dinickel silicide [Pnma], vacancy-mediated lanthanum diffusion, substitutional on the Ni site, paired with a Ni vacancy, b < a < c setting by optB86b-vdW on r²SCAN geometries (remark: the same calculation in r2SCAN missed its lab check; the whole cell distorts, so it may depend on the cell's size) -> activation energy of diffusion at a fixed vacancy concentration 0.71 eV
scandium trialuminide [Pm-3m], vacancy-mediated zirconium diffusion, starting from Zr_Al + V_Al, lowest-energy pair with Zr moved to the Sc site by PBEsol on r²SCAN geometries (remark: the same calculation in r2SCAN missed its lab check; an upper bound) -> activation energy of diffusion at a fixed vacancy concentration 0.99 eV
titanium disilicide [Cmcm], vacancy-mediated niobium diffusion, substituting for Ti, with an Ti vacancy partner, cell setting a < c < b by optB86b-vdW on r²SCAN geometries (remark: the same calculation in r2SCAN missed its lab check; an upper bound) -> activation energy of diffusion at a fixed vacancy concentration 5.19 eV
IrO2 [P42/mnm], Sc migration by the vacancy mechanism, on Ir's site, paired with a vacancy of Ir by optB86b-vdW on r²SCAN geometries (remark: the same calculation in r2SCAN missed its lab check) -> activation energy of diffusion at a fixed vacancy concentration 4.45 eV
Ti3SiC2 [P63/mmc], Ir migration by the vacancy mechanism, on Si's site, paired with a vacancy of Si by optB86b-vdW on r²SCAN geometries (remark: the same calculation in r2SCAN missed its lab check) -> activation energy of diffusion at a fixed vacancy concentration 0.65 eV
IrAl [Pm-3m], vacancy-mediated zirconium diffusion, substitutional on the Al site, paired with V_Al by PBEsol on r²SCAN geometries (remark: the same calculation in r2SCAN missed its lab check) -> activation energy of diffusion at a fixed vacancy concentration 2.99 eV
Ta2AlC [P63/mmc], vacancy-mediated lanthanum diffusion, substitutional on the Al site, paired with V_Al by RPBE on r²SCAN geometries (remark: the same calculation in r2SCAN missed its lab check; an upper bound) -> activation energy of diffusion at a fixed vacancy concentration 0.22 eV
vanadium aluminium carbide [P63/mmc], vacancy-mediated palladium diffusion, substitutional on the Al site, paired with V_Al by optB86b-vdW on r²SCAN geometries (remark: the same calculation in r2SCAN missed its lab check) -> activation energy of diffusion at a fixed vacancy concentration 0.95 eV
rhodium aluminide [Pm-3m], vacancy-mediated yttrium diffusion, substitutional on the Al site, paired with V_Al by PBEsol on r²SCAN geometries (remark: the same calculation in r2SCAN missed its lab check; an upper bound) -> activation energy of diffusion at a fixed vacancy concentration 1.89 eV
vanadium(III) nitride [P-6m2], vacancy-mediated iron diffusion, on the V sublattice, in a pair with one V vacancy by RPBE on r²SCAN geometries (remark: the same calculation in r2SCAN missed its lab check) -> activation energy of diffusion at a fixed vacancy concentration 2.13 eV
niobium disilicide [P6222], vacancy-mediated sodium diffusion, substitutional on the Si site, paired with V_Si by RPBE on r²SCAN geometries (remark: the same calculation in r2SCAN missed its lab check) -> activation energy of diffusion at a fixed vacancy concentration 0.71 eV
TaN [P-6m2], Sb migration by the vacancy mechanism, on Ta's site, paired with a vacancy of Ta by optB86b-vdW on r²SCAN geometries (remark: the same calculation in r2SCAN missed its lab check) -> activation energy of diffusion at a fixed vacancy concentration 3.22 eV
hafnium(III) nitride [Fm-3m], vacancy-mediated magnesium diffusion, substitutional on the Hf site, paired with V_Hf by optB86b-vdW on r²SCAN geometries (remark: the same calculation in r2SCAN missed its lab check) -> activation energy of diffusion at a fixed vacancy concentration 4.42 eV
tantalum diboride [P6/mmm], vacancy-mediated tin diffusion, substitutional on the Ta site, paired with V_Ta by PBEsol on r²SCAN geometries (remark: the same calculation in r2SCAN missed its lab check) -> activation energy of diffusion at a fixed vacancy concentration 4.98 eV
Ni2Al3 [P-3m1], Fe migration by the vacancy mechanism, on Ni's site, paired with a vacancy of Ni by PBEsol on r²SCAN geometries (remark: the same calculation in r2SCAN missed its lab check; the whole cell distorts, so it may depend on the cell's size) -> activation energy of diffusion at a fixed vacancy concentration 2.71 eV
NiSi2 [Fm-3m], Y migration by the vacancy mechanism, on Ni's site, paired with a vacancy of Ni by r²SCAN (remark: this method missed its lab check) -> activation energy of diffusion at a fixed vacancy concentration 0.68 eV
NiSi [Pnma], Pt migration by the vacancy mechanism, starting from Pt on Si's site and a vacancy of Si, whose lowest pair has Pt moved to Ni's site, axes b < a < c by RPBE on r²SCAN geometries (remark: the same calculation in r2SCAN missed its lab check; may not be converged with the cell's size) -> activation energy of diffusion at a fixed vacancy concentration 1.05 eV
titanium(III) nitride [Fm-3m], vacancy-mediated potassium diffusion, substitutional on the Ti site, paired with V_Ti by r²SCAN (remark: this method missed its lab check) -> activation energy of diffusion at a fixed vacancy concentration 3.57 eV
NbC [Fm-3m], Mn migration by the vacancy mechanism, on C's site, paired with a vacancy of C by PBEsol on r²SCAN geometries (remark: the same calculation in r2SCAN missed its lab check; the ideal crystal is unstable in this method) -> activation energy of diffusion at a fixed vacancy concentration 1.89 eV
zirconium boride [P6/mmm], vacancy-mediated chromium diffusion, substitutional on the Zr site, paired with V_Zr by RPBE on r²SCAN geometries (remark: the same calculation in r2SCAN missed its lab check; may not be converged with the cell's size) -> activation energy of diffusion at a fixed vacancy concentration 4.81 eV
ScAl [Pm-3m], Y migration by the vacancy mechanism, on Sc's site, paired with a vacancy of Sc by optB86b-vdW on r²SCAN geometries (remark: the same calculation in r2SCAN missed its lab check; the whole cell distorts, so it may depend on the cell's size; an upper bound) -> activation energy of diffusion at a fixed vacancy concentration 1.49 eV
ZrSi2 [Cmcm], Cd migration by the vacancy mechanism, on Si's site, paired with a vacancy of Si, axes c < a < b by RPBE on r²SCAN geometries (remark: the same calculation in r2SCAN missed its lab check) -> activation energy of diffusion at a fixed vacancy concentration 1.20 eV